Crystal & System & Method & Remark & Initial-state oxygen 1s core-electron binding energy minus its mean value in the film without defects [eV] & Change in the atom's initial-state O 1s binding energy on introducing the defect [eV] \\
\hline
amorphous InGaZnO$_{4}$ with a low mass density of 5.53 g cm⁻³ & O atom (bonded to 1 In, 1 Ga and 1 Zn; to 1 In, 1 Ga and 2 Zn without the defect; 2.98 Å from the defect) at an O vacancy (charge +2; the missing O was bonded to 2 In and 1 Ga; nearest metals In at 2.4 Å, In at 2.5 Å, Ga at 2.9 Å, Ga at 3.0 Å and Zn at 3.1 Å) & r²SCAN & not checked against measurements; a learned potential made the glass; without the cell's charged background, about 0.2 eV higher per unit of positive charge; with the core hole its sign may differ & 0.25 & 0.32 \\
amorphous mixed oxide of indium, gallium and zinc in the atomic proportions 2:2:1 & O atom (bonded to 1 In, 1 Ga and 1 Zn; to 2 In, 1 Ga and 1 Zn without the defect; 3.03 Å from the defect) at interstitial H (charge -1; as a hydroxyl; nearest metals Zn at 2.3 Å, Zn at 2.4 Å, Ga at 2.7 Å, Zn at 2.7 Å and Ga at 2.7 Å) & r²SCAN & not checked against measurements; a learned potential made the glass; the structure isn't a minimum in HSE06; metals trap two of the electrons, and in HSE06 such forms are almost never as stable as charge +1; without the cell's charged background, about 0.2 eV higher per unit of positive charge; with the core hole its sign may differ & -0.45 & 0.00 \\
amorphous In-Zn oxide (In:Zn = 1:1) & O atom (bonded to 2 In and 2 Zn; 3.60 Å from the defect) at interstitial H (charge +1; as a hydroxyl; nearest metals In at 2.5 Å, In at 2.7 Å, In at 2.7 Å, Zn at 2.8 Å and Zn at 2.9 Å) & r²SCAN & not checked against measurements; a learned potential made the glass; includes a lasting rearrangement of the glass; without the cell's charged background, about 0.2 eV higher per unit of positive charge; with the core hole its sign may differ & -0.46 & -0.01 \\
gallium zinc oxide (amorphous, 1 Ga per 1 Zn) & O atom (of a hydroxyl; neighbours Zn at 1.95 Å (which has 4 O), Zn at 1.95 Å (4 O), Zn at 2.35 Å (4 O); H at 0.970 Å; 0.97 Å from the defect) at interstitial H (charge +1; as a hydroxyl; nearest metals Zn at 2.3 Å, Zn at 2.4 Å, Zn at 2.5 Å, Zn at 2.8 Å and Zn at 3.2 Å) & r²SCAN & not checked against measurements; a learned potential made the glass; without the cell's charged background, about 0.2 eV higher per unit of positive charge; with the core hole its sign may differ & 1.03 & 2.10 \\
indium gallium oxide (amorphous, 1 In per 1 Ga) & O atom (bonded to 2 In and 2 Ga; 3.72 Å from the defect) at interstitial H (charge -1; as a hydroxyl; nearest metals Ga at 2.3 Å, In at 2.5 Å, In at 2.7 Å, In at 2.7 Å and In at 2.9 Å) & r²SCAN & not checked against measurements; a learned potential made the glass; metals trap two of the electrons, and in HSE06 such forms are almost never as stable as charge +1; without the cell's charged background, about 0.2 eV higher per unit of positive charge; with the core hole its sign may differ & 0.43 & 0.00 \\
indium zinc oxide (amorphous, 1 In per 3 Zn) & O atom (bonded to 1 In and 4 Zn; to 1 In and 3 Zn without the defect; 3.77 Å from the defect) at an O vacancy holding one H (charge +1; as H on metal; the missing O was bonded to 2 In and 2 Zn; nearest metals In at 2.1 Å, Zn at 2.2 Å, In at 2.5 Å, Zn at 2.7 Å and Zn at 2.7 Å) & r²SCAN & not checked against measurements; a learned potential made the glass; without the cell's charged background, about 0.2 eV higher per unit of positive charge; with the core hole its sign may differ & 0.33 & 0.17 \\
amorphous In-Ga-Zn oxide (In:Ga:Zn = 1:1:2) & O atom (bonded to 2 In and 2 Zn; 3.98 Å from the defect) at an O vacancy (charge +2; the missing O was bonded to 1 In and 3 Zn; nearest metals Zn at 2.0 Å, Zn at 2.0 Å, Zn at 2.3 Å, In at 2.4 Å and In at 3.3 Å) & r²SCAN & not checked against measurements; a learned potential made the glass; includes a lasting rearrangement of the glass; without the cell's charged background, about 0.2 eV higher per unit of positive charge; with the core hole its sign may differ & 0.28 & 0.15 \\
amorphous In-Ga oxide (In:Ga = 2:1) & O atom (bonded to 3 In and 1 Ga; 3.75 Å from the defect) at interstitial H (charge +1; as a hydroxyl; nearest metals Ga at 2.4 Å, In at 2.7 Å, Ga at 2.8 Å, Ga at 3.0 Å and In at 3.2 Å) & r²SCAN & not checked against measurements; a learned potential made the glass; without the cell's charged background, about 0.2 eV higher per unit of positive charge; with the core hole its sign may differ & 0.22 & 0.11 \\
amorphous mixed oxide of indium, gallium and zinc in the atomic proportions 2:1:2 & O atom (bonded to 3 In and 1 Ga; to 1 In, 1 Ga and 1 Zn without the defect; 2.55 Å from the defect) at interstitial H (charge -1; as H on metal; nearest metals Zn at 1.6 Å, Ga at 1.8 Å, In at 3.0 Å, Zn at 3.5 Å and In at 3.5 Å) & r²SCAN & not checked against measurements; a learned potential made the glass; usually not the lowest form at this charge; includes a lasting rearrangement of the glass; without the cell's charged background, about 0.2 eV higher per unit of positive charge; with the core hole its sign may differ & -0.33 & 0.00 \\
amorphous mixed oxide of indium, gallium and zinc in the atomic proportions 2:1:1 & O atom (bonded to 3 In; 3.09 Å from the defect) at an O vacancy (charge 0; the missing O was bonded to 3 In and 1 Zn; nearest metals Zn at 1.7 Å, In at 2.1 Å, In at 2.1 Å, In at 2.6 Å and In at 3.5 Å) & r²SCAN & not checked against measurements; a learned potential made the glass; with the core hole its sign may differ & -0.37 & 0.18 \\
am-Ga$_{2}$O$_{3}$ & O atom (bonded to 3 Ga; 3.60 Å from the defect) at interstitial H (charge +1; as a hydroxyl; nearest metals Ga at 2.5 Å, Ga at 2.6 Å, Ga at 2.9 Å, Ga at 3.0 Å and Ga at 3.3 Å) & r²SCAN & not checked against measurements; a learned potential made the glass; without the cell's charged background, about 0.2 eV higher per unit of positive charge; with the core hole its sign may differ & -0.11 & 0.53 \\
gallium zinc oxide (amorphous, 2 Ga per 1 Zn) & O atom (bonded to 2 Ga and 1 Zn; 3.80 Å from the defect) at an O vacancy (charge +2; the missing O was bonded to 3 Ga; nearest metals Ga at 2.2 Å, Ga at 2.2 Å, Ga at 2.8 Å, Ga at 3.3 Å and Zn at 3.4 Å) & r²SCAN & not checked against measurements; a learned potential made the glass; includes a lasting rearrangement of the glass; without the cell's charged background, about 0.2 eV higher per unit of positive charge; with the core hole its sign may differ & -0.46 & -0.04 \\
amorphous mixed oxide of indium, gallium and zinc in the atomic proportions 1:3:6 & O atom (bonded to 1 In, 1 Ga and 2 Zn; 2.85 Å from the defect) at an O vacancy holding one H (charge -1; as H on metal; the missing O was bonded to 1 In, 2 Ga and 1 Zn; nearest metals Ga at 1.7 Å, Ga at 1.7 Å, Zn at 1.9 Å, In at 2.6 Å and Ga at 3.2 Å) & r²SCAN & not checked against measurements; a learned potential made the glass; metals trap two of the electrons, and in HSE06 such forms are almost never as stable as charge +1; without the cell's charged background, about 0.2 eV higher per unit of positive charge; with the core hole its sign may differ & 0.38 & -0.08 \\
amorphous mixed oxide of indium, gallium and zinc in the atomic proportions 1:2:1 & O atom (bonded to 3 Ga; 3.96 Å from the defect) at interstitial H (charge -1; as H on metal; nearest metals In at 1.8 Å, In at 2.6 Å, In at 3.2 Å, In at 3.4 Å and Ga at 3.4 Å) & r²SCAN & not checked against measurements; a learned potential made the glass; usually not the lowest form at this charge; without the cell's charged background, about 0.2 eV higher per unit of positive charge; with the core hole its sign may differ & 0.12 & -0.24 \\
amorphous mixed oxide of indium, gallium and zinc in the atomic proportions 3:1:2 & O atom (bonded to 2 In and 1 Ga; to 1 In, 1 Ga and 1 Zn without the defect; 2.64 Å from the defect) at interstitial H (charge -1; as H on metal; nearest metals Zn at 1.7 Å, In at 1.9 Å, Ga at 2.4 Å, Zn at 3.2 Å and In at 3.3 Å) & r²SCAN & not checked against measurements; a learned potential made the glass; usually not the lowest form at this charge; without the cell's charged background, about 0.2 eV higher per unit of positive charge; with the core hole its sign may differ & -0.35 & -0.01 \\
am-In$_{2}$O$_{3}$ & O atom (bonded to 4 In; to 5 In without the defect; 2.97 Å from the defect) at an O vacancy (charge +2; the missing O was bonded to 3 In; nearest metals In at 2.1 Å, In at 2.5 Å, In at 3.3 Å, In at 3.4 Å and In at 3.5 Å) & r²SCAN & not checked against measurements; a learned potential made the glass; includes a lasting rearrangement of the glass; without the cell's charged background, about 0.2 eV higher per unit of positive charge; with the core hole its sign may differ & 0.49 & 0.22 \\
amorphous mixed oxide of indium, gallium and zinc in the atomic proportions 1:3:2 & O atom (bonded to 1 In and 2 Ga; 2.87 Å from the defect) at an O vacancy (charge +2; the missing O was bonded to 2 In and 1 Ga; nearest metals Ga at 2.0 Å, Ga at 2.4 Å, In at 2.4 Å, In at 3.0 Å and Ga at 3.0 Å) & r²SCAN & not checked against measurements; a learned potential made the glass; includes a lasting rearrangement of the glass; without the cell's charged background, about 0.2 eV higher per unit of positive charge; with the core hole its sign may differ & -0.21 & -0.34 \\
indium gallium oxide (amorphous, 3 In per 1 Ga) & O atom (bonded to 3 In and 1 Ga; 3.65 Å from the defect) at interstitial H (charge +1; as a hydroxyl; nearest metals Ga at 2.5 Å, In at 2.7 Å, Ga at 2.9 Å, Ga at 3.2 Å and In at 3.2 Å) & r²SCAN & not checked against measurements; a learned potential made the glass; without the cell's charged background, about 0.2 eV higher per unit of positive charge; with the core hole its sign may differ & 0.71 & 0.06 \\
amorphous mixed oxide of indium, gallium and zinc in the atomic proportions 2:1:3 & O atom (bonded to 2 In, 1 Ga and 1 Zn; 3.76 Å from the defect) at interstitial H (charge +1; as a hydroxyl; nearest metals Zn at 2.3 Å, In at 2.3 Å, Zn at 2.4 Å, Ga at 2.7 Å and Zn at 3.0 Å) & r²SCAN & not checked against measurements; a learned potential made the glass; without the cell's charged background, about 0.2 eV higher per unit of positive charge; with the core hole its sign may differ & 0.53 & 0.05 \\
amorphous In-Ga oxide (In:Ga = 1:5) & O atom (of a hydroxyl; neighbours Ga at 1.96 Å (which has 5 O), In at 2.15 Å (6 O); H at 0.995 Å; 1.0 Å from the defect) at interstitial H (charge +1; as a hydroxyl; nearest metals Ga at 2.4 Å, Ga at 2.5 Å, In at 2.5 Å, Ga at 2.8 Å and Ga at 2.9 Å) & r²SCAN & not checked against measurements; a learned potential made the glass; without the cell's charged background, about 0.2 eV higher per unit of positive charge; with the core hole its sign may differ & 1.01 & 1.59 \\
amorphous mixed oxide of indium, gallium and zinc in the atomic proportions 1:1:4 & O atom (bonded to 1 In, 1 Ga and 1 Zn; 3.67 Å from the defect) at an O vacancy (charge 0; the missing O was bonded to 4 Zn; nearest metals Zn at 1.7 Å, Zn at 1.8 Å, Zn at 2.0 Å, Zn at 2.1 Å and Zn at 2.8 Å) & r²SCAN & not checked against measurements; a learned potential made the glass; with the core hole its sign may differ & -0.16 & 0.01 \\
amorphous In-Ga-Zn oxide (In:Ga:Zn = 5:1:3) & O atom (bonded to 2 In and 1 Ga; to 3 In and 1 Ga without the defect; 3.66 Å from the defect) at interstitial H (charge +1; as a hydroxyl; nearest metals Zn at 2.4 Å, In at 2.7 Å, In at 2.9 Å, In at 2.9 Å and In at 2.9 Å) & r²SCAN & not checked against measurements; a learned potential made the glass; includes a lasting rearrangement of the glass; without the cell's charged background, about 0.2 eV higher per unit of positive charge; with the core hole its sign may differ & -0.86 & -0.63 \\
amorphous In-Ga-Zn oxide (In:Ga:Zn = 3:1:1) & O atom (bonded to 1 In and 3 Zn; 2.96 Å from the defect) at an O vacancy holding one H (charge -1; as H on metal; the missing O was bonded to 2 In and 2 Zn; nearest metals Zn at 2.0 Å, In at 2.3 Å, In at 2.4 Å, Ga at 2.5 Å and Zn at 2.6 Å) & r²SCAN & not checked against measurements; a learned potential made the glass; it may ionize in a larger cell; metals trap two of the electrons, and in HSE06 such forms are almost never as stable as charge +1; without the cell's charged background, about 0.2 eV higher per unit of positive charge; with the core hole its sign may differ & 0.13 & 0.25 \\
indium zinc oxide (amorphous, 5 In per 1 Zn) & O atom (bonded to 4 In; 3.26 Å from the defect) at an O vacancy (charge +2; the missing O was bonded to 4 In; nearest metals In at 2.1 Å, In at 2.2 Å, In at 2.3 Å, In at 2.3 Å and In at 3.4 Å) & r²SCAN & not checked against measurements; a learned potential made the glass; includes a lasting rearrangement of the glass; without the cell's charged background, about 0.2 eV higher per unit of positive charge; with the core hole its sign may differ & 0.23 & 0.04 \\
amorphous In-Ga-Zn oxide (In:Ga:Zn = 4:2:3) & O atom (bonded to 3 In and 1 Zn; 3.94 Å from the defect) at interstitial H (charge -1; as a hydroxyl; nearest metals In at 2.6 Å, In at 2.7 Å, In at 3.0 Å, Zn at 3.0 Å and In at 3.2 Å) & r²SCAN & not checked against measurements; a learned potential made the glass; metals trap two of the electrons, and in HSE06 such forms are almost never as stable as charge +1; without the cell's charged background, about 0.2 eV higher per unit of positive charge; with the core hole its sign may differ & -0.33 & -0.17 \\